Calculated properties

crystal  symmetry  case  method  rigidity modulus [GPa]  Young's modulus E [GPa]
V₄O₉  C2/m, monoclinic  -  r2SCAN+U+rVV10  37  94
BaPbSe2  Fd-3m  -  r2SCAN  24  61
ThHfMoRe₃  P6₃mc, hexagonal  no spin  r2SCAN  9.8  28.9
NiZr₄Te₈  P3̄m1, trigonal  -  r2SCAN  29  71